crystal  case  theory  remark  activation barrier (from the adsorbed state) [eV]  transition-state energy (relative to the separated reactants) [eV]  reverse barrier (from the adsorbed products) [eV]  overall barrier (largest rise from any state to a later one, desorption included) [eV]
α-cristobalite SiO2(101) with 4.9 single silanols per nm²  reaction O-Zr(C5H5)(NMe2)(OH)* + H2O → O-Zr(C5H5)(OH)2* + HNMe2 (co-reactant's ligand exchange; following O-H* + ZrCp(NMe2)3 → O-Zr(C5H5)(NMe2)2* + HNMe2 and then O-Zr(C5H5)(NMe2)2* + H2O → O-Zr(C5H5)(NMe2)(OH)* + HNMe2; the grafted Zr is bonded to one O of the surface), 1.63 nm² cell  HSE06-D3(BJ)//r2SCAN+rVV10 with a ωB97M-V cluster correction  r2SCAN+rVV10 missed its lab check on barriers  0.41  -0.30  1.11  0.86